The neutral Sn self-interstitial in ordered MgSn0.5Ge0.5O3 (R3) (periodic cell with 40 atoms) was studied in vdW-DF2, where its computed widest DOS gap near the Fermi level E_F equals 1.776 eV and its computed HOMO-LUMO energy gap ΔE_HL equals 1.776 eV.
Within HSEsol, a sheet of Bi2Te2S is found to have a computed widest DOS gap near the Fermi level E_F of 1.411 eV and a computed HOMO-LUMO energy gap ΔE_HL of 1.411 eV.
Within PBE+D3(BJ), a neutral As vacancy (site 1 of 8) in GaAlAs2 (Cm) (32-atom cell) is found to have a computed widest DOS gap near the Fermi level E_F of 0.209 eV and a computed HOMO-LUMO energy gap ΔE_HL of 0.000 eV.
Within DFT (PBEsol), Hf substituting for Ge in Ge3N4 (I-43d) (1 in 12) is found to have a computed widest DOS gap near the Fermi level E_F of 1.772 eV and a computed HOMO-LUMO energy gap ΔE_HL of 1.772 eV.
Within HSE06@PBE, hafnon (hafnium silicate) is found to have a computed widest DOS gap near the Fermi level E_F of 7.259 eV and a computed HOMO-LUMO energy gap ΔE_HL of 7.259 eV. When HfSiO4 (amorphous) is measured, the band gap is 6.0 eV.
Ga on the Ge site (site 2 of 2) in ordered Hf0.5Zr0.5GeO4 (I-4) (sublattice concentration 1/4) was studied in r2SCAN meta-GGA, where its computed widest DOS gap near the Fermi level E_F equals 4.598 eV and its computed HOMO-LUMO energy gap ΔE_HL equals 0.000 eV.
Within r2SCAN meta-GGA, Si on the As site (site 3 of 3) in a sheet of ordered GeAs0.5P0.5 (11.1% Si-doped) is found to have a computed widest DOS gap near the Fermi level E_F of 0.845 eV and a computed HOMO-LUMO energy gap ΔE_HL of 0.788 eV.
A neutral vacancy on the Ge sublattice (site 1 of 3) in ordered Sn0.25Ge0.75Se0.5Te0.5 (Pm) (periodic cell with 32 atoms) was studied in DFT (PBE), where its computed widest DOS gap near the Fermi level E_F equals 0.371 eV and its computed HOMO-LUMO energy gap ΔE_HL equals 0.000 eV.
Au on the Mg site (site 1 of 2) in ZnMg2O3 (C2/m) (sublattice concentration 1/12) was studied in PBE0@PBE (remark: doubtful), where its computed widest DOS gap near the Fermi level E_F equals 2.520 eV.
A neutral vacancy on the O sublattice (site 2 of 6) in ordered Ta1.5Nb0.5O5 (Amm2) (periodic cell with 28 atoms) was studied in HSEsol (remark: doubtful: the cell, or its vacuum, may be too small for this result), where its computed widest DOS gap near the Fermi level E_F equals 2.534 eV and its computed HOMO-LUMO energy gap ΔE_HL equals 1.351 eV.
A neutral Sc vacancy (site 2 of 2) in Sc3InN4 (P4/mmm) (32-atom cell) was studied in LAK (remark: doubtful: the moment doesn't fit the electron count, so bands are partly filled on this k-mesh), where its computed widest DOS gap near the Fermi level E_F equals 1.297 eV and its computed HOMO-LUMO energy gap ΔE_HL equals 0.000 eV.
ordered Si2.5Ge1.5C (C2) was studied in HSE06 hybrid DFT, where its computed widest DOS gap near the Fermi level E_F equals 1.206 eV and its computed HOMO-LUMO energy gap ΔE_HL equals 1.206 eV.